First-principles data

Compound & Space group & Functional & Reflectivity at 450 nm [%] & Reflectivity at 550 nm [%] & Reflectivity at 633 nm [%] & Reflectivity at 650 nm [%] \\
\hline
Y2NiPt3Si4 & P-4m2 & DFT-r2SCAN & 41 & 43 & 49 & 49 \\
ScMg$_{2}$Pd$_{2}$Zn & Pmc2$_{1}$ & DFT-r2SCAN & 56 & 64 & 68 & 69 \\
Sc$_{2}$AgAl$_{2}$ & P4/mbm & DFT-r2SCAN & 53 & 52 & 48 & 48 \\
Cu$_{2}$Au$_{3}$Zn & Cmmm & DFT-r2SCAN & 49 & 72 & 89 & 91 \\